| formula | system | theory | remark | result |
|---|---|---|---|---|
| bare TiN(100) surface | reaction [C4H9S]* + TiI4 → I* + [C4H9S]TiI3 at a full inhibitor layer of butanethiol (bound by BuSH → C4H9S* + ½ H2; 5.6 per nm²), slab cell with a surface area of 1.78 nm² | r²SCAN+rVV10 | not checked against measurements; its electronic state is in doubt; the reference layer relaxed to a lower form; the top may be a constrained point on the way into the layer | transition-state energy (relative to the separated reactants) 3.22 eV |
| amorphous MoO3 with 4.1 OH/nm² (model of the native oxide on Mo) | reaction [C2H5O]* + MoO2Cl2 → Cl* + [C2H5O]MoO2Cl at a full inhibitor layer of ethanol (bound by EtOH + OH* → C2H5O* + H2O; 3.4 per nm²), less one molecule per cell,, slab cell with a surface area of 1.46 nm² | optB88-vdW//r²SCAN+rVV10 | not checked against measurements; from a constrained structure, not a true saddle; one patch of a glass that a learned potential made; the constraint may raise the top; the products lie above the transition state | transition-state energy (relative to the separated reactants) -0.44 eV |
| non-crystalline HfO2 with 6.7 surface OH groups per square nanometer | reaction O-H* + ZnEt2 → O-ZnEt* + C2H6 (ZnEt2 = diethylzinc) at a full inhibitor layer of aniline (bound by aniline + OH* → C6H6N* + H2O; 4.2 per nm²), less one molecule per cell,, slab cell with a surface area of 1.19 nm² | HSE06-D3(BJ)//r²SCAN+rVV10 | not checked against measurements; one patch of a glass that a learned potential made | transition-state energy (relative to the separated reactants) -0.16 eV; activation barrier (from the adsorbed state) 0.64 eV; shift of the transition-state energy by the inhibitor (inhibited less uninhibited surface, each at its best site) 0.29 eV; reaction energy (from the separated reactants to the adsorbed products) -1.72 eV; reaction energy (from the separated reactants to the separated products) -1.72 eV |
| clean (0001) facet of Ru | reaction Ru(acac)3 → Ru(acac)2* + acac* (Ru(acac)3 = tris(acetylacetonato)ruthenium) at a full inhibitor layer of bis(dimethylamino)dimethylsilane (bound by SiMe2(NMe2)2 → SiC6H17N2* + ½ H2; 1.9 per nm²), slab cell with a surface area of 1.57 nm² | r²SCAN+rVV10 | not checked against measurements; a structure isn't fully relaxed; a surface atom is drawn up, over an unknown barrier; from a constrained structure, not a true saddle | transition-state energy (relative to the separated reactants) 4.60 eV; activation barrier (from the adsorbed state) 5.68 eV; shift of the transition-state energy by the inhibitor (inhibited less uninhibited surface, each at its best site) 8.59 eV |
| clean (111) facet of Pt | reaction [C4H9O3P]H* + HfCl4 → [C4H9O3P]HfCl3* + HCl at a full inhibitor layer of butylphosphonic acid (bound by BuPO3H2 → PC4H10O3* + ½ H2; 4.8 per nm²), slab cell with a surface area of 1.67 nm² | rev-vdW-DF2//r²SCAN+rVV10 | not checked against measurements; from a constrained structure, not a true saddle | transition-state energy (relative to the separated reactants) 0.00 eV; activation barrier (from the adsorbed state) 0.72 eV |
| w-CoO(0001) with a bridging OH density of 5.7 × 10¹⁴ cm⁻² (Co native oxide model) | reaction Ru(tmm)(CO)3 → C7H5O3Ru* + H* (by C-H scission, and then H2O leaves to the gas; Ru(tmm)(CO)3 = tricarbonyl(trimethylenemethane)ruthenium) at a full inhibitor layer of ethanol (bound by EtOH + OH* → C2H5O* + H2O; 5.7 per nm²), less one molecule per cell,, slab cell with a surface area of 1.40 nm² | optB88-vdW//r²SCAN+rVV10 | not checked against measurements; from a constrained structure, not a true saddle; the inhibitors move aside, over an unknown barrier; this method nearly closes the oxide's gap | transition-state energy (relative to the separated reactants) 1.61 eV; activation barrier (from the adsorbed state) 2.10 eV; shift of the transition-state energy by the inhibitor (inhibited less uninhibited surface, each at its best site) 1.41 eV |
| bare W(110) | reaction MoCl5 → MoCl4* + Cl* at a full inhibitor layer of (3-aminopropyl)triethoxysilane (bound by APTES → SiC7H18NO2* + C2H5O*; 1.3 per nm²), less one molecule per cell,, 1.48 nm² cell | r²SCAN+rVV10 | not checked against measurements | transition-state energy (relative to the separated reactants) -7.06 eV; activation barrier (from the adsorbed state) 0.06 eV; shift of the transition-state energy by the inhibitor (inhibited less uninhibited surface, each at its best site) -0.30 eV |
| non-crystalline SiO2 with 4.1 surface OH groups per square nanometer | reaction O-H* + Ru(acac)2(CO)2 → O-Ru(acac)(CO)2* + Hacac (Ru(acac)2(CO)2 = bis(acetylacetonato)dicarbonylruthenium) at a full inhibitor layer of bis(dimethylamino)dimethylsilane (bound by SiMe2(NMe2)2 + H* → SiC4H12N* + C2H7N; 2.1 per nm²), slab cell with a surface area of 1.45 nm² | rev-vdW-DF2//r²SCAN+rVV10 | not checked against measurements; one patch of a glass that a learned potential made; the slab has a lower form; the top may be a constrained point on the way into the layer | transition-state energy (relative to the separated reactants) 1.51 eV; shift of the transition-state energy by the inhibitor (inhibited less uninhibited surface, each at its best site) 1.65 eV |